Computed values

Q: What does PET-OMAD-S (machine-learned potential) give for Mo<sub>5</sub>W<sub>3</sub>N<sub>8</sub> in P-6m2?
A: The elastic constant C44 is 211.1 GPa, the Poisson's ratio (Hill average) is 0.280, the longitudinal speed of sound in a polycrystal is 7.055 km/s, the transverse speed of sound in a polycrystal is 3.899 km/s and the elastic Debye temperature is 602.4 K.

Q: What does MACE-MPA-0 (machine-learned potential) give for Zn<sub>2</sub>Ni<sub>3</sub>Pd<sub>3</sub>N<sub>2</sub> in P4mm?
A: The elastic constant C44 is 39.95 GPa.

Task: estimate the PET-OMat-S (machine-learned potential) result for Al<sub>2</sub>InN<sub>2</sub>As in P3m1.
Answer: elastic constant C44 53.57 GPa, Poisson's ratio (Hill average) 0.290, Vickers hardness (empirical estimate) 7.705 GPa, longitudinal speed of sound in a polycrystal 6.085 km/s, transverse speed of sound in a polycrystal 3.312 km/s and elastic Debye temperature 435.0 K

Q: What does PET-OMAD-S (machine-learned potential) give for defect chalcopyrite Ga<sub>2</sub>CdSe<sub>4</sub>?
A: The elastic constant C44 is 28.68 GPa, the Poisson's ratio (Hill average) is 0.264, the longitudinal speed of sound in a polycrystal is 3.412 km/s, the transverse speed of sound in a polycrystal is 1.932 km/s and the elastic Debye temperature is 217.9 K.

Task: estimate the MACE-MPA-0 (machine-learned potential) result for Tl<sub>4</sub>GeSnF<sub>12</sub> in P-3m1.
Answer: elastic constant C44 6.57 GPa, Poisson's ratio (Hill average) 0.363, longitudinal speed of sound in a polycrystal 2.341 km/s, transverse speed of sound in a polycrystal 1.085 km/s and elastic Debye temperature 139.4 K

Q: What does PET-OMat-S+D3(BJ) (machine-learned potential) give for Hg2ZnTe3 in I-4m2?
A: The elastic constant C44 is 21.94 GPa, the Poisson's ratio (Hill average) is 0.342, the longitudinal speed of sound in a polycrystal is 2.931 km/s, the transverse speed of sound in a polycrystal is 1.436 km/s and the elastic Debye temperature is 150.1 K.

Q: What does DFT (PBEsol) give for CdSc in Pm-3m (lattice fixed to that of ScPt)?
A: The elastic constant C44 is 106.0 GPa and the Poisson's ratio (Hill average) is 0.365.

Task: estimate the PET-MAD-S 1.6 (machine-learned potential) result for VSr<sub>2</sub>LuO<sub>6</sub> in P4/mmm.
Answer: elastic constant C44 54.64 GPa, Poisson's ratio (Hill average) 0.252, longitudinal speed of sound in a polycrystal 6.278 km/s, transverse speed of sound in a polycrystal 3.614 km/s and elastic Debye temperature 506.5 K